{"formula": "La2Rh4SnGe3", "sg": "P-4m2", "xc": "r2SCAN", "(ρλ)_max (worst transport axis) [×10⁻¹⁶ Ω m²]": 34.1}
{"formula": "tetragonal MnMoV4", "sg": "P4/mmm", "xc": "r2SCAN", "(ρλ)_max (worst transport axis) [×10⁻¹⁶ Ω m²]": 29.4}
{"formula": "orthorhombic BiNi5La12", "sg": "Immm", "xc": "r2SCAN", "(ρλ)_max (worst transport axis) [×10⁻¹⁶ Ω m²]": 35.6}
{"formula": "Ag2ZnAl", "sg": "Imm2", "xc": "r2SCAN", "(ρλ)_max (worst transport axis) [×10⁻¹⁶ Ω m²]": 13.7}
{"formula": "rhombohedral Zn8IrSc3", "sg": "R3m", "xc": "r2SCAN", "(ρλ)_max (worst transport axis) [×10⁻¹⁶ Ω m²]": 79.5}
{"formula": "SrCa4La", "sg": "P4/mmm", "xc": "r2SCAN", "(ρλ)_max (worst transport axis) [×10⁻¹⁶ Ω m²]": 67.3, "transport spin polarization P_t [%]": -34}
{"formula": "Ni2IrZnB", "sg": "P4/mmm", "xc": "r2SCAN", "(ρλ)_max (worst transport axis) [×10⁻¹⁶ Ω m²]": 67.7}
{"formula": "orthorhombic Au6PtPd5", "sg": "Immm", "xc": "r2SCAN", "(ρλ)_max (worst transport axis) [×10⁻¹⁶ Ω m²]": 12.1}